{"formula": "rhombohedral PdPt₂Sn₄", "sg": "R-3m", "xc": "PBEsol + spin-orbit coupling", "ω_p [eV]": 5.8, "root mean square electron velocity on the Fermi surface [×10⁶ m/s]": 0.92, "logarithmic moment ω_ln of the Eliashberg function [meV]": 9.3, "coupling-weighted RMS phonon energy [meV]": 12, "product λ⟨ω²⟩ of electron-phonon coupling strength and mean-square phonon energy [meV²]": 51, "median phonon energy weighted by α²F(ω)/ω [meV]": 8.5}
{"formula": "orthorhombic Y₂Sn₅", "sg": "Pmmn", "xc": "r²SCAN", "ω_p [eV]": 4.6, "root mean square electron velocity on the Fermi surface [×10⁶ m/s]": 0.72, "N(E_F) for both spins [per eV per atom]": 0.40, "electron-phonon coupling strength": 0.43, "electron–phonon transport coupling constant λ_tr": 0.46, "phonon energy at 50% of the integrated transport EPC strength λ_tr [meV]": 13}
{"formula": "hexagonal NiPo", "sg": "P6₃/mmc", "xc": "PBEsol + spin-orbit coupling", "ħω_p,a [eV]": 4.7, "Drude plasma energy ħω_p in the c direction [eV]": 4.9}
{"formula": "IrPdB", "sg": "Fdd2", "xc": "r²SCAN", "ω_p [eV]": 3.4, "root mean square electron velocity on the Fermi surface [×10⁶ m/s]": 0.36, "N(E_F) for both spins [per eV per atom]": 0.41, "electron-phonon coupling strength": 0.38, "electron–phonon transport coupling constant λ_tr": 0.37, "phonon energy at 50% of the integrated transport EPC strength λ_tr [meV]": 13}
{"formula": "tetragonal Nb₂FeB₂", "sg": "P4/mbm", "xc": "PBEsol", "Drude plasma frequency for carriers of each spin separately [eV]": 2.4, "per-spin electronic density of states D(E_F) [per eV per atom]": 0.24, "electron-phonon coupling strength for carriers of either spin": 0.38, "λ_tr (each spin)": 0.42}
{"formula": "SrRu2As2", "sg": "I4/mmm", "xc": "r²SCAN", "ħω_p,a [eV]": 3.5, "Drude plasma energy ħω_p in the c direction [eV]": 3.3}
{"formula": "testibiopalladite (PdSbTe)", "xc": "r²SCAN", "ω_p [eV]": 3.7, "root mean square electron velocity on the Fermi surface [×10⁶ m/s]": 0.54, "N(E_F) for both spins [per eV per atom]": 0.43, "electron-phonon coupling strength": 0.34, "electron–phonon transport coupling constant λ_tr": 0.34, "phonon energy at 50% of the integrated transport EPC strength λ_tr [meV]": 11}
{"formula": "orthorhombic Sc₂PdCuGa₄", "sg": "Amm2", "xc": "r²SCAN", "ω_p [eV]": 3.4, "root mean square electron velocity on the Fermi surface [×10⁶ m/s]": 0.48, "N(E_F) for both spins [per eV per atom]": 0.30, "electron-phonon coupling strength": 0.26, "electron–phonon transport coupling constant λ_tr": 0.28, "phonon energy at 50% of the integrated transport EPC strength λ_tr [meV]": 17}